DFT results

ZnCdHgSe₃ (zinc cadmium mercury selenide) (P3m1, no. 156) / PET-OMat-S (machine-learned potential) / enthalpy of formation: -0.5 eV atom⁻¹
sodium bismuth disulfide (R-3m, no. 166) / PBE+D3(BJ) / enthalpy of formation: -0.9 eV atom⁻¹
SnCdSSe (Pm, no. 6) / rev-vdW-DF2 / enthalpy of formation: -0.5 eV atom⁻¹
HfPdSe₄ (hafnium palladium selenide) (P2/m, no. 10) / rev-vdW-DF2 / enthalpy of formation: -0.7 eV atom⁻¹
AlB2N3 (Fmm2) / r2SCAN+rVV10 / enthalpy of formation: -1.2 eV atom⁻¹
BaHg (Pm-3m) / PET-OMAD-S (machine-learned potential) / enthalpy of formation: -0.5 eV atom⁻¹
YTaB4 (Pmmm) / r2SCAN meta-GGA (remark: doubtful: it includes the strain energy of another functional's geometry) / enthalpy of formation: -0.7 eV atom⁻¹
Pt2InBi (Pmn21) / GGA-PBE (remark: doubtful: it includes the strain energy of another functional's geometry) / enthalpy of formation: -0.3 eV atom⁻¹